Simulation summary

Formula  Symmetry  System  Theory  Work function φ [eV]
ordered W0.5Mo0.5Si2  -  thin (100)-oriented layer, film thickness ca. 8 Å, Miller indices {001} in the underlying tetragonal lattice, As substitution at the outermost Si positions  SCAN  4.86
hexagonal Nb3S4(0001)  P6_3/m  6.7 Å slab  r2SCAN+SOC  4.47
Au2Ag  Immm  (010) surface, 6.1 Å film  PW91  4.82
tetragonal Ti2HfCN2(110)  I4/mmm  8.9 Å slab  revPBE  2.69
hexagonal TiMoN2(11-20)  P-6m2  3.5 Å slab  DFT-PBEsol  3.74
WC-type MoP(11-20)  -  6.5 Å slab  RPBE  4.44
δ-Ni2Al3(10-10)  P-3m1  10.5 Å slab  DFT-PBEsol  4.61
hexagonal ordered Cd0.5Zn0.5(11-20)  P-6m2  10.2 Å slab  DFT-r2SCAN  4.00